First-principles data

Crystal, Space group, System, Functional, Remark, Result, measured
ZrIn3, -, "(100)-oriented film, thickness ≈ 11 Å", PBEsol, -, work function Φ 4.2 eV, -
hexagonal ZrS2, P63mc, -, HSE06+D3(BJ), -, calculated largest eigenvalue gap in the neighborhood of the Fermi level 1.480 eV; calculated HOMO-LUMO gap 1.480 eV, "ZrS2 (C6, P-3m1): band gap 1.68 eV (indirect)"
orthorhombic Y2GaSi2 (100) surface, Immm, slab thickness = 6.0 Å, r2SCAN+D3(BJ), -, work function Φ 3.5 eV, -
rhombohedral SrCaNI (11-20) surface, R-3m, slab thickness = 7.7 Å, PBEsol+D3(BJ), doubtful: it includes the strain energy of another functional's geometry, surface energy σ 1.0 J/m2, -
triclinic Ga4Al2PAs5, P1, "neutral aluminum vacancy defect (VAl) (site 1 of 2), 24 atoms per supercell, pure elements as reference", LDA, doubtful: it includes the strain energy of another functional's geometry, energy of formation 3.9 eV, -
tetragonal Au4GaSnSb2 (100) surface, I4/mmm, slab thickness = 11.2 Å, HSE06, doubtful: it includes the strain energy of another functional's geometry, surface energy σ 0.3 J/m2, -
tetragonal CuAgB2F10, P4, -, SCAN, -, net magnetization 0.1 Bohr magnetons per atom, -
MgYAuCu, F-43m, -, PBEsol, -, mean density of states in a window of roughly ±0.2 eV centred on EF 0.650 states/eV per atom; average vF 5.606 10⁵ m/s; Voigt–Reuss–Hill shear modulus 20.92 GPa; polycrystalline Young's modulus (Hill) 58.09 GPa; elastic stiffness c11 114.0 GPa; elastic stiffness c12 73.14 GPa, -
Ir4CoAl5, P4/mmm, -, HSE06, -, calculated band gap 0.0 eV, -
tetragonal HfWO4 (110) surface, I41md, slab thickness = 9.6 Å, r2SCAN+D3(BJ)-ATM, -, conduction band minimum below the vacuum level 4.3 eV, -
tetragonal Ti3Co5B2, P4/mbm, -, r2SCAN, -, length of lattice vector a 8.353 Å; unit-cell parameter c 3.047 Å, "a = 8.489, c = 3.038 Å (298 K)"
tetragonal La8Zn (110) surface, I4/mmm, slab thickness = 15.1 Å, vdW-DF, doubtful, mean density of states in a window of roughly ±0.2 eV centred on EF 1.369 states/eV per atom, -
triclinic Rb2Cu2ZrS4, P-1, "rubidium-site barium (BaRb), sublattice concentration 1/6", r2SCAN, -, substitutional energy -1.0 eV, -
rhombohedral CuBiS2 (11-20) surface, R-3m, slab thickness = 4.2 Å, r2SCAN, -, conduction band minimum below the vacuum level 3.1 eV, -
monoclinic Ga2Al3BAs6, Cm, "aluminum-site cadmium (CdAl) (site 3 of 3), sublattice concentration 1/18", HSE06, doubtful: it includes the strain energy of another functional's geometry, substitutional energy 1.7 eV, -
orthorhombic In6AlSb7, Imm2, "neutral indium vacancy defect (VIn) (site 2 of 3), 28-atom host supercell", r2SCAN, "doubtful: the moment doesn't fit the electron count, so bands are partly filled on this k-mesh", total spin moment per cell 0.729 μB; largest single-site spin moment (m_max) 0.152 μB, -
monoclinic MgHfTi2O7, C2, "neutral oxygen vacancy defect (VO) (site 2 of 4), 33-atom host supercell", HSE06, -, "avg. 1NN radial relaxation around the defect (+ outward, − inward) 0.017 Å; largest host-atom relaxation distance 0.156 Å", -
hexagonal MgAg6Bi, P-6m2, "neutral silver vacancy defect (VAg) (site 1 of 2), 24 atoms per supercell, pure elements as reference", r2SCAN, -, energy of formation 0.4 eV, -
tetragonal Ca2Ga7Ge, P-4m2, "neutral calcium vacancy defect (VCa), 30 atoms per supercell, pure elements as reference", PBEsol, doubtful, energy of formation 2.2 eV, -
tetragonal SrCaSb (100) surface, I4/mmm, slab thickness = 4.8 Å, HSE06, -, calculated band gap 0.5 eV, -
monoclinic ordered AlP0.25As0.25Sb0.5 (010) surface, Cm, slab thickness = 8.3 Å, r2SCAN, -, surface energy σ 0.7 J/m2, -
Ti5WGe2Si2, Cmmm, "(010) surface, 6.5 Å film", HISS, -, calculated band gap 0.0 eV, -
monoclinic CaPbAg2Bi2, Cm, -, optB86b-vdW, doubtful: it includes the strain energy of another functional's geometry, ΔH_mix relative to CaAgBi (P63mc) and PbAgBi (P63mc) 8.158 meV atom⁻¹, -
L12 Fe3Ge, -, "germanium-site platinum (PtGe), sublattice concentration 1/8", PBEsol, -, mean density of states in a window of roughly ±0.4 eV centred on EF 0.826 states/eV per atom; spin polarisation of the electronic states near the Fermi level -35.92 %; total spin moment per cell 52.83 μB; largest single-site spin moment (m_max) 2.250 μB, -